Calculations on B6 Ga1 In2 in No. 166 with DFT (PBEsol) yield a density of states within about 0.2 eV of the Fermi level of 0.250 states/eV per atom. Calculations on Mg1 Ni1 Pt2 in No. 65 with AM05 yield a density of states within about 0.2 eV of the Fermi level of 0.992 states/eV per atom, a mean Fermi velocity of 3.567 10⁵ m/s and a largest spin moment on one atom of 0.000 μB. With DFT (PBEsol), we obtain for Mg4Pd3In in P4/mmm a density of states within about 0.2 eV of the Fermi level of 0.358 states/eV per atom. With mBEEF, we obtain for SrYIr4 in F-43m (on the lattice of CaYIr4) a density of states within about 0.2 eV of the Fermi level of 0.898 states/eV per atom. With DFT (r2SCAN), we obtain for C2 Nb2 Zr1 in No. 166 a density of states within about 0.2 eV of the Fermi level of 0.255 states/eV per atom, a Drude plasma energy (mean over directions) of 3.633 eV, a Drude plasma energy (in the basal plane) of 3.754 eV, a Drude plasma energy (along c) of 3.378 eV, a resistivity times mean free path, ρλ (mean over directions) of 21.83 10⁻¹⁶ Ω m² and a resistivity times mean free path, ρλ (in the basal plane) of 20.71 10⁻¹⁶ Ω m². With hybrid DFT (HSE06), we obtain for ordered Mg0.5Zn0.5La in No. 123 a density of states within about 0.2 eV of the Fermi level of 0.679 states/eV per atom, a mean Fermi velocity of 3.623 10⁵ m/s, a shear modulus (Hill average) of 22.61 GPa, a Young's modulus (Hill average) of 56.81 GPa, an elastic constant C11 of 57.06 GPa and an elastic constant C12 of 36.34 GPa. With WC, we obtain for Ga1 Mg1 Zn1 in No. 107 a density of states within about 0.2 eV of the Fermi level of 0.333 states/eV per atom and a mean Fermi velocity of 12.36 10⁵ m/s. With TM, we obtain for Au1 Ta3 in No. 65 a density of states within about 0.2 eV of the Fermi level of 0.785 states/eV per atom and a mean Fermi velocity of 3.930 10⁵ m/s. Calculations on Al1 Ni4 Zn3 in No. 139 with r2SCAN+rVV10 yield a density of states within about 0.2 eV of the Fermi level of 0.332 states/eV per atom. With TM, we obtain for WGeSi in F222 a density of states within about 0.2 eV of the Fermi level of 0.397 states/eV per atom. With DFT (PBEsol), we obtain for Fe1 Mn5 in No. 189 a density of states within about 0.2 eV of the Fermi level of 1.235 states/eV per atom, a shear modulus (Hill average) of 151.3 GPa, a Young's modulus (Hill average) of 391.1 GPa, an elastic constant C11 of 510.1 GPa, an elastic constant C12 of 253.4 GPa and an elastic constant C13 of 176.4 GPa. With OFR2, we obtain for Ba1 K1 O6 Sc2 in No. 123 a density of states within about 0.2 eV of the Fermi level of 1.328 states/eV per atom.